Ba<sub>4</sub>PN (P2/m) by r2SCAN+rVV10 → total density of states (TDOS) at E<sub>F</sub> 0.06 per eV per atom, γ<sub>bare</sub> 0.90 mJ/(mol K²)